GFN1-xTB (tight binding) predicts that In2AsP (P1) has an atomic volume of 27.2 Å³/atom.